Relaxed structures from a DFT study of Sb at the Σ3 (110) twist grain boundary in bcc Mo

They can include metastable forms and reference structures, such as a clean host or a free molecule. Learned potentials proposed many of the starting structures, and made any amorphous part.

A periodic cell (155 Mo and 1 Sb atoms), relaxed in r2SCAN with the first 24 atoms held:
156
Lattice="7.7178 5.4573 0 -7.7178 5.4573 0 -1.2939 -1.0299 29.1011" pbc="T T T"
Mo -3.859 4.106 0.008
Mo 3.859 4.106 0.008
Mo -3.859 6.834 0.008
Mo 3.859 6.834 0.008
Mo -1.278 2.285 0.075
Mo 1.276 3.164 0.08
Mo -1.278 5.014 0.075
Mo 6.44 5.014 0.075
Mo -6.442 5.892 0.08
Mo 1.276 5.893 0.08
Mo -1.278 7.742 0.075
Mo 1.276 8.621 0.08
Mo -3.873 1.317 26.81
Mo 1.288 2.204 26.816
Mo -3.873 4.046 26.81
Mo 3.845 4.046 26.81
Mo -6.43 4.932 26.816
Mo 1.288 4.933 26.816
Mo -3.873 6.774 26.81
Mo 1.288 7.661 26.816
Mo -1.293 0.379 26.88
Mo -1.293 3.108 26.88
Mo -1.293 5.836 26.88
Mo -1.293 8.565 26.88
Mo 0 1.364 2.284
Mo 2.575 2.279 2.269
Mo -2.573 3.184 2.27
Mo 0 4.093 2.282
Mo -5.144 5.008 2.27
Mo 2.574 5.008 2.27
Mo -2.574 5.912 2.27
Mo 5.143 5.912 2.269
Mo 0 6.822 2.283
Mo 2.575 7.737 2.27
Mo -2.574 8.641 2.27
Mo -0.001 9.55 2.282
Mo -1.288 2.281 4.495
Mo 1.288 3.185 4.496
Mo -3.859 4.097 4.49
Mo 3.859 4.097 4.49
Mo -1.288 5.01 4.497
Mo 6.429 5.009 4.497
Mo -6.431 5.913 4.494
Mo 1.287 5.913 4.494
Mo -3.859 6.826 4.49
Mo 3.859 6.826 4.49
Mo -1.287 7.739 4.495
Mo 1.288 8.642 4.495
Mo -0.001 1.372 6.722
Mo 2.575 2.28 6.722
Mo -2.577 3.192 6.724
Mo -0.001 4.101 6.721
Mo -5.143 5.009 6.725
Mo 2.575 5.01 6.724
Mo -2.575 5.922 6.719
Mo 5.142 5.92 6.721
Mo -0.001 6.829 6.724
Mo 2.573 7.735 6.721
Mo -2.577 8.648 6.722
Mo -0.001 9.557 6.722
Mo -1.287 2.286 8.949
Mo 1.286 3.192 8.945
Mo -3.86 4.102 8.944
Mo 6.429 5.014 8.948
Mo -6.432 5.919 8.947
Mo 1.286 5.919 8.948
Mo -1.288 7.744 8.949
Mo 3.857 4.103 8.954
Mo -1.29 5.014 8.951
Mo -3.861 6.83 8.958
Mo 3.858 6.833 8.958
Mo 1.287 8.649 8.95
Mo 0 1.38 11.145
Mo 2.575 2.287 11.169
Mo -2.578 3.193 11.178
Mo -0.002 4.108 11.161
Mo -5.145 5.013 11.178
Mo 2.569 5.013 11.176
Mo -2.577 5.922 11.173
Mo 5.139 5.921 11.172
Mo -0.002 6.836 11.163
Mo 2.573 7.742 11.175
Mo -2.573 8.654 11.177
Mo -0.003 9.565 11.165
Mo -1.287 2.315 13.348
Mo -6.423 5.911 13.347
Mo 1.284 3.205 13.36
Mo -3.861 4.088 13.437
Mo 3.856 4.089 13.427
Mo -1.281 5.041 13.37
Mo 6.428 5.03 13.364
Mo 1.279 5.921 13.376
Mo -3.853 6.822 13.431
Mo 3.848 6.816 13.435
Mo -1.285 7.76 13.37
Mo 1.274 8.64 13.377
Sb -0.012 1.309 15.656
Mo 2.569 3.1 15.74
Mo -0.009 4.099 15.68
Mo -2.595 4.945 15.743
Mo 5.124 4.911 15.735
Mo 2.572 5.822 15.746
Mo -0.009 6.764 15.68
Mo -2.593 7.656 15.738
Mo -0.011 9.43 15.689
Mo -2.645 2.229 15.752
Mo -5.145 3.074 15.753
Mo -5.095 5.79 15.763
Mo 1.269 4.942 17.948
Mo -1.289 8.552 17.948
Mo -1.318 0.371 17.986
Mo 1.298 2.207 17.989
Mo -1.299 3.108 17.95
Mo -3.867 4.014 17.971
Mo 3.849 4.015 17.951
Mo -6.439 4.928 17.952
Mo -1.299 5.844 17.952
Mo -3.859 6.742 17.965
Mo 3.84 6.743 17.965
Mo 1.278 7.652 17.954
Mo -0.01 1.292 20.179
Mo -2.583 2.208 20.18
Mo -5.16 3.114 20.166
Mo 2.565 3.111 20.172
Mo -0.01 4.024 20.168
Mo -2.574 4.927 20.166
Mo 5.137 4.93 20.172
Mo -5.15 5.833 20.18
Mo 2.564 5.835 20.174
Mo -0.011 6.749 20.168
Mo -2.581 7.664 20.174
Mo -0.01 9.475 20.169
Mo -1.293 0.385 22.406
Mo -3.865 1.296 22.395
Mo 1.274 2.201 22.401
Mo -1.294 3.114 22.407
Mo -3.866 4.027 22.403
Mo 3.851 4.027 22.41
Mo -6.443 4.929 22.401
Mo 1.276 4.928 22.397
Mo -1.293 5.842 22.405
Mo -3.866 6.756 22.395
Mo 1.275 7.659 22.4
Mo -1.295 8.573 22.403
Mo -0.009 1.301 24.619
Mo -2.578 2.203 24.622
Mo -5.153 3.118 24.607
Mo 2.565 3.119 24.608
Mo -7.726 4.03 24.622
Mo -0.01 4.03 24.622
Mo -2.578 4.933 24.619
Mo 5.14 4.932 24.619
Mo -5.153 5.848 24.611
Mo 2.562 5.851 24.614
Mo -0.009 6.758 24.619
Mo -2.575 7.658 24.625

A periodic cell (155 Mo and 1 Sb atoms), relaxed in r2SCAN with the first 24 atoms held:
156
Lattice="7.7178 5.4573 0 -7.7178 5.4573 0 -1.2939 -1.0299 29.1011" pbc="T T T"
Mo -3.859 4.106 0.008
Mo 3.859 4.106 0.008
Mo -3.859 6.834 0.008
Mo 3.859 6.834 0.008
Mo -1.278 2.285 0.075
Mo 1.276 3.164 0.08
Mo -1.278 5.014 0.075
Mo 6.44 5.014 0.075
Mo -6.442 5.892 0.08
Mo 1.276 5.893 0.08
Mo -1.278 7.742 0.075
Mo 1.276 8.621 0.08
Mo -3.873 1.317 26.81
Mo 1.288 2.204 26.816
Mo -3.873 4.046 26.81
Mo 3.845 4.046 26.81
Mo -6.43 4.932 26.816
Mo 1.288 4.933 26.816
Mo -3.873 6.774 26.81
Mo 1.288 7.661 26.816
Mo -1.293 0.379 26.88
Mo -1.293 3.108 26.88
Mo -1.293 5.836 26.88
Mo -1.293 8.565 26.88
Mo 0 1.362 2.286
Mo 2.575 2.277 2.27
Mo -2.574 3.182 2.273
Mo 0 4.091 2.284
Mo -5.142 5.005 2.273
Mo 2.575 5.006 2.272
Mo -2.571 5.912 2.265
Mo 5.144 5.909 2.271
Mo 0 6.819 2.286
Mo 2.572 7.732 2.266
Mo -2.574 8.638 2.272
Mo 0 9.548 2.284
Mo -1.287 2.276 4.498
Mo 1.288 3.182 4.497
Mo -3.859 4.093 4.478
Mo 3.858 4.093 4.492
Mo -1.288 5.004 4.501
Mo 6.43 5.004 4.498
Mo -6.431 5.91 4.497
Mo 1.288 5.909 4.497
Mo -3.861 6.821 4.496
Mo 3.86 6.822 4.496
Mo -1.289 7.734 4.498
Mo 1.288 8.639 4.5
Mo -0.001 1.365 6.715
Mo 2.577 2.279 6.721
Mo -2.579 3.188 6.728
Mo 0 4.096 6.72
Mo -5.14 4.998 6.729
Mo 2.569 4.995 6.734
Mo -2.579 5.911 6.725
Mo 5.139 5.908 6.719
Mo -0.001 6.822 6.724
Mo 2.576 7.732 6.727
Mo -2.572 8.649 6.732
Mo -0.002 9.548 6.72
Mo -1.323 2.289 8.902
Mo -6.398 5.898 8.901
Mo 1.288 3.183 8.963
Mo -3.861 4.094 8.962
Mo 3.858 4.094 8.951
Mo -1.291 5.02 8.953
Mo 6.426 5.004 8.962
Mo 1.289 5.917 8.951
Mo -3.849 6.822 8.955
Mo 3.846 6.823 8.954
Mo -1.292 7.728 8.952
Mo 1.288 8.626 8.951
Sb -0.002 1.367 11.185
Mo 2.634 2.298 11.183
Mo -2.583 3.187 11.188
Mo -0.014 4.154 11.17
Mo -5.139 5 11.19
Mo 2.573 5.018 11.189
Mo -2.575 5.918 11.189
Mo 5.082 5.888 11.183
Mo -0.002 6.825 11.173
Mo 2.572 7.726 11.19
Mo -2.577 8.627 11.189
Mo 0.011 9.496 11.169
Mo -1.321 2.307 13.442
Mo 1.268 3.152 13.373
Mo -1.275 5.038 13.385
Mo 6.448 5.044 13.367
Mo -6.4 5.893 13.447
Mo 1.279 5.901 13.399
Mo -1.281 7.754 13.394
Mo 1.275 8.617 13.39
Mo -3.862 4.081 13.469
Mo 3.856 4.08 13.471
Mo -3.846 6.807 13.462
Mo 3.845 6.811 13.463
Mo -0.001 1.313 15.701
Mo 2.57 3.108 15.74
Mo 0 4.038 15.691
Mo -2.576 4.942 15.749
Mo 5.145 4.942 15.73
Mo -0.003 6.771 15.691
Mo -0.003 9.505 15.691
Mo -2.593 2.225 15.765
Mo -5.148 3.105 15.758
Mo -5.131 5.824 15.769
Mo 2.582 5.837 15.768
Mo -2.587 7.671 15.761
Mo -1.292 0.391 17.949
Mo 1.284 2.212 17.949
Mo 1.28 4.94 17.949
Mo -1.287 8.577 17.949
Mo -1.286 3.117 17.955
Mo -3.861 4.028 17.965
Mo 3.857 4.028 17.959
Mo -6.439 4.944 17.955
Mo -1.286 5.845 17.951
Mo -3.857 6.76 17.964
Mo 3.854 6.751 17.964
Mo 1.279 7.672 17.952
Mo -0.004 1.301 20.166
Mo -2.573 2.214 20.174
Mo -5.15 3.117 20.171
Mo 2.567 3.118 20.171
Mo -0.003 4.03 20.165
Mo -2.573 4.942 20.172
Mo 5.145 4.941 20.172
Mo -5.15 5.846 20.173
Mo 2.568 5.846 20.17
Mo -0.005 6.759 20.165
Mo -2.573 7.67 20.171
Mo -0.006 9.488 20.165
Mo -1.29 0.39 22.406
Mo -3.862 1.303 22.399
Mo 1.279 2.207 22.399
Mo -1.29 3.119 22.406
Mo -3.862 4.033 22.401
Mo 3.856 4.032 22.397
Mo -6.439 4.936 22.4
Mo 1.278 4.936 22.399
Mo -1.29 5.848 22.405
Mo -3.862 6.761 22.4
Mo 1.278 7.664 22.399
Mo -1.29 8.577 22.406
Mo -0.007 1.303 24.62
Mo -2.575 2.207 24.62
Mo -5.152 3.121 24.609
Mo 2.566 3.122 24.609
Mo -7.725 4.032 24.62
Mo -0.007 4.032 24.62
Mo -2.576 4.935 24.62
Mo 5.142 4.936 24.62
Mo -5.152 5.851 24.609
Mo 2.566 5.85 24.608
Mo -0.007 6.761 24.62
Mo -2.576 7.665 24.62

A slab (155 Mo and 1 Sb atoms), relaxed in r2SCAN with the first 24 atoms held:
156
Lattice="7.7178 5.4573 0 -7.7178 5.4573 0 0 0 39.62" pbc="T T F"
Mo 1.286 2.173 17.513
Mo -3.873 4.019 17.513
Mo 3.845 4.019 17.513
Mo -6.432 4.901 17.513
Mo 1.286 4.902 17.513
Mo -3.873 6.747 17.513
Mo 3.845 6.748 17.513
Mo 1.286 7.63 17.513
Mo -1.294 3.096 17.575
Mo -1.294 5.824 17.575
Mo 6.424 5.825 17.575
Mo -1.294 8.553 17.575
Mo 2.565 3.096 19.814
Mo -5.153 5.824 19.814
Mo 2.565 5.825 19.814
Mo 2.565 8.553 19.814
Mo -0.017 2.171 19.882
Mo -2.57 4.021 19.882
Mo 5.148 4.021 19.882
Mo -0.017 4.9 19.882
Mo -2.57 6.75 19.882
Mo 5.148 6.75 19.882
Mo -0.017 7.628 19.882
Mo -0.017 10.357 19.882
Mo -0.002 1.278 6.502
Mo -2.574 2.185 6.502
Mo 2.571 3.096 6.502
Mo -0.002 4.007 6.502
Mo -2.574 4.914 6.502
Mo 5.144 4.914 6.502
Mo -5.147 5.825 6.502
Mo 2.571 5.825 6.502
Mo -0.002 6.736 6.502
Mo -2.574 7.642 6.502
Mo 2.571 8.553 6.502
Mo -0.002 9.464 6.502
Mo 1.284 2.186 8.62
Mo -1.288 3.096 8.622
Mo -3.861 4.006 8.62
Mo 3.857 4.006 8.62
Mo -6.434 4.915 8.62
Mo 1.284 4.915 8.62
Mo -1.288 5.825 8.622
Mo 6.429 5.825 8.622
Mo -3.861 6.734 8.62
Mo 3.857 6.734 8.62
Mo 1.284 7.644 8.62
Mo -1.288 8.553 8.622
Mo -0.004 1.277 10.859
Mo -2.574 2.187 10.859
Mo 2.57 3.096 10.86
Mo -0.004 4.005 10.859
Mo -2.574 4.915 10.859
Mo 5.143 4.915 10.859
Mo -5.148 5.825 10.86
Mo 2.57 5.825 10.86
Mo -0.004 6.734 10.859
Mo -2.574 7.644 10.859
Mo 2.569 8.553 10.86
Mo -0.004 9.463 10.859
Mo 1.28 2.184 13.091
Mo -1.291 3.096 13.097
Mo -3.861 4.008 13.091
Mo 3.857 4.008 13.091
Mo -6.437 4.912 13.091
Mo 1.28 4.912 13.091
Mo -1.291 5.825 13.098
Mo 6.427 5.825 13.098
Mo -3.862 6.737 13.092
Mo 3.856 6.737 13.091
Mo 1.28 7.641 13.091
Mo -1.291 8.553 13.098
Mo -0.007 1.279 15.316
Mo -2.576 2.184 15.316
Mo 2.567 3.096 15.305
Mo -0.008 4.008 15.316
Mo -2.577 4.913 15.316
Mo 5.141 4.913 15.316
Mo -5.151 5.825 15.305
Mo 2.567 5.824 15.305
Mo -0.007 6.736 15.316
Mo -2.576 7.641 15.317
Mo 2.567 8.553 15.305
Mo -0.007 9.465 15.317
Mo 1.282 1.28 22.077
Mo -1.292 3.096 22.086
Mo 1.283 4.008 22.081
Mo -3.866 4.913 22.075
Mo 3.852 4.914 22.075
Mo -1.292 5.825 22.092
Mo 6.426 5.825 22.094
Mo 1.283 6.737 22.078
Mo -3.867 7.642 22.082
Mo 3.85 7.642 22.08
Mo -1.293 8.552 22.087
Mo 1.283 9.466 22.081
Mo -0.001 2.184 24.309
Mo 2.571 3.1 24.293
Mo -2.579 4.008 24.308
Mo 5.139 4.008 24.311
Mo -0.003 4.912 24.305
Mo -5.151 5.826 24.304
Mo 2.567 5.824 24.303
Mo -2.579 6.737 24.305
Mo 5.14 6.738 24.305
Mo -0.002 7.642 24.309
Mo 2.569 8.555 24.299
Mo -0.005 10.367 24.3
Mo 1.285 1.277 26.521
Mo -1.292 3.098 26.538
Mo 1.283 4.002 26.541
Mo -3.861 4.915 26.538
Mo 3.854 4.916 26.533
Mo -1.29 5.824 26.536
Mo 6.432 5.829 26.54
Mo 1.285 6.734 26.532
Mo -3.866 7.641 26.54
Mo 3.855 7.646 26.536
Mo -1.289 8.554 26.533
Mo 1.287 9.466 26.541
Mo -0.004 2.186 28.776
Mo 2.565 3.092 28.76
Mo -2.574 4.006 28.764
Mo 5.144 4.007 28.758
Mo -0.003 4.918 28.759
Mo -5.144 5.825 28.774
Mo 2.574 5.831 28.767
Mo -2.574 6.735 28.762
Mo 5.143 6.735 28.762
Mo -0.006 7.638 28.768
Mo 2.572 8.551 28.758
Mo 0.003 10.378 28.762
Mo 1.285 1.278 31.031
Mo -1.275 3.093 30.991
Mo 1.294 4.018 31.002
Mo -3.873 4.92 30.992
Mo 3.856 4.912 30.995
Mo -1.295 5.812 31.015
Mo 6.419 5.811 31.009
Mo 1.285 6.735 30.984
Mo -3.849 7.658 31.009
Mo 3.865 7.657 31.015
Mo -1.286 8.557 30.994
Mo 1.277 9.452 31.003
Mo 0.017 2.17 33.137
Mo 2.587 3.121 33.126
Mo 0.069 4.971 33.109
Mo -5.162 5.842 33.138
Mo 5.129 6.671 33.101
Mo -2.556 6.801 33.102
Mo 2.504 8.497 33.109
Mo -0.015 10.347 33.125
Mo 5.145 4.007 33.166
Mo 2.563 5.792 33.156
Mo 0.01 7.676 33.156
Sb -2.574 4.008 33.611

A slab (156 Mo and 1 Sb atoms), relaxed in r2SCAN with the first 24 atoms held:
157
Lattice="7.7178 5.4573 0 -7.7178 5.4573 0 0 0 39.62" pbc="T T F"
Mo 1.286 2.173 17.513
Mo -3.873 4.019 17.513
Mo 3.845 4.019 17.513
Mo -6.432 4.901 17.513
Mo 1.286 4.902 17.513
Mo -3.873 6.747 17.513
Mo 3.845 6.748 17.513
Mo 1.286 7.63 17.513
Mo -1.294 3.096 17.575
Mo -1.294 5.824 17.575
Mo 6.424 5.825 17.575
Mo -1.294 8.553 17.575
Mo 2.565 3.096 19.814
Mo -5.153 5.824 19.814
Mo 2.565 5.825 19.814
Mo 2.565 8.553 19.814
Mo -0.017 2.171 19.882
Mo -2.57 4.021 19.882
Mo 5.148 4.021 19.882
Mo -0.017 4.9 19.882
Mo -2.57 6.75 19.882
Mo 5.148 6.75 19.882
Mo -0.017 7.628 19.882
Mo -0.017 10.357 19.882
Mo -0.003 1.28 6.502
Mo -2.574 2.186 6.502
Mo 2.571 3.097 6.502
Mo -0.003 4.008 6.502
Mo -2.574 4.915 6.502
Mo 5.144 4.915 6.502
Mo -5.147 5.826 6.502
Mo 2.571 5.826 6.502
Mo -0.003 6.737 6.502
Mo -2.574 7.644 6.502
Mo 2.571 8.554 6.502
Mo -0.003 9.466 6.502
Mo 1.284 2.187 8.621
Mo -1.289 3.097 8.623
Mo -3.861 4.007 8.621
Mo 3.856 4.006 8.621
Mo -6.434 4.916 8.621
Mo 1.284 4.916 8.621
Mo -1.289 5.826 8.623
Mo 6.429 5.826 8.623
Mo -3.861 6.735 8.621
Mo 3.856 6.735 8.621
Mo 1.284 7.645 8.621
Mo -1.289 8.554 8.623
Mo -0.005 1.277 10.86
Mo -2.575 2.187 10.86
Mo 2.569 3.097 10.86
Mo -0.005 4.006 10.86
Mo -2.575 4.916 10.86
Mo 5.143 4.916 10.86
Mo -5.149 5.825 10.86
Mo 2.569 5.825 10.86
Mo -0.005 6.735 10.86
Mo -2.575 7.645 10.86
Mo 2.569 8.554 10.86
Mo -0.005 9.463 10.86
Mo 1.28 2.184 13.092
Mo -1.291 3.096 13.098
Mo -3.862 4.009 13.092
Mo 3.856 4.009 13.092
Mo -6.438 4.913 13.092
Mo 1.28 4.913 13.092
Mo -1.291 5.825 13.098
Mo 6.427 5.825 13.098
Mo -3.862 6.738 13.092
Mo 3.856 6.737 13.092
Mo 1.28 7.641 13.092
Mo -1.291 8.554 13.098
Mo -0.008 1.28 15.317
Mo -2.577 2.184 15.316
Mo 2.567 3.096 15.305
Mo -0.007 4.008 15.317
Mo -2.577 4.913 15.317
Mo 5.141 4.913 15.317
Mo -5.151 5.825 15.305
Mo 2.567 5.825 15.305
Mo -0.008 6.737 15.317
Mo -2.577 7.641 15.317
Mo 2.567 8.553 15.305
Mo -0.008 9.465 15.317
Mo 1.283 1.279 22.078
Mo -1.292 3.095 22.089
Mo 1.282 4.008 22.078
Mo -3.867 4.912 22.078
Mo 3.851 4.912 22.078
Mo -1.292 5.824 22.089
Mo 6.425 5.824 22.089
Mo 1.283 6.737 22.078
Mo -3.867 7.641 22.077
Mo 3.851 7.641 22.077
Mo -1.292 8.553 22.09
Mo 1.283 9.465 22.077
Mo -0.003 2.182 24.304
Mo 2.568 3.095 24.3
Mo -2.579 4.008 24.303
Mo 5.138 4.007 24.304
Mo -0.003 4.912 24.304
Mo -5.149 5.825 24.298
Mo 2.568 5.823 24.297
Mo -2.579 6.736 24.306
Mo 5.14 6.736 24.306
Mo -0.003 7.64 24.304
Mo 2.568 8.552 24.3
Mo -0.003 10.369 24.306
Mo 1.286 1.273 26.537
Mo -1.287 3.097 26.535
Mo 1.287 4.002 26.532
Mo -3.865 4.916 26.536
Mo 3.855 4.913 26.536
Mo -1.292 5.825 26.532
Mo 6.427 5.82 26.533
Mo 1.282 6.729 26.535
Mo -3.864 7.643 26.534
Mo 3.854 7.643 26.529
Mo -1.291 8.553 26.537
Mo 1.285 9.463 26.533
Mo -0.006 2.174 28.759
Mo 2.571 3.092 28.765
Mo -2.58 3.999 28.756
Mo 5.143 4.003 28.769
Mo -0.003 4.913 28.768
Mo -5.147 5.824 28.767
Mo 2.576 5.828 28.754
Mo -2.575 6.735 28.767
Mo 5.143 6.732 28.763
Mo 0.001 7.652 28.759
Mo 2.571 8.553 28.762
Mo -0.003 10.37 28.767
Mo 1.282 1.278 31.019
Mo -1.294 3.084 31.001
Mo 1.273 4.011 30.969
Mo -3.855 4.915 31.013
Mo 3.852 4.91 31.013
Mo -1.276 5.815 30.968
Mo 6.424 5.809 31.01
Mo 1.291 6.742 31.002
Mo -3.86 7.642 31.012
Mo 3.857 7.641 31.002
Mo -1.285 8.548 31.018
Mo 1.291 9.474 31.011
Mo -0.004 2.177 33.133
Mo 2.508 3.143 33.144
Mo -2.577 4 33.135
Mo -0.001 4.912 33.087
Mo 2.574 5.827 33.135
Mo -2.51 6.682 33.142
Mo 5.131 6.706 33.124
Mo 0.002 7.647 33.134
Mo 2.583 8.578 33.125
Mo -0.001 10.369 33.14
Mo 5.14 4 33.217
Mo -5.142 5.826 33.217
Sb -3.856 7.645 35.284
